First-principles data

[SevenNet-0 (machine-learned potential)] LaHfFe4Si4 [#12]: Hill-averaged shear modulus GH = 57.44 GPa, VRH-averaged elastic modulus E = 154.1 GPa
[r2SCAN] Pb2SnSeTe2 [#8], biaxially strained by -1.5% in the (100) plane: longest Se bond length in the first coordination shell = 3.301 Å, strain perpendicular to the (100) plane = 1.550 %